crystal & symmetry & theory & remark & result \\
\hline
KCdCrO3 & P3m1 & r2SCAN & the magnetic order is undecided & largest local moment 2.53 μ_B; J_s 0.46 T; energy change from FM to the most stable non-FM ordering 0.0 meV per magnetic atom \\
ZnIn2SnN4 & Pm & r2SCAN & - & E_f -0.05 eV/atom \\
yttrium oxide iodide (YOI) & P4/nmm & DD-RSH-CAM with spin-orbit coupling & - & calculated electronic band gap 4.85 eV \\
RbZnAs & P63/mmc & PBE & - & V/N 29.4 Å³ per atom \\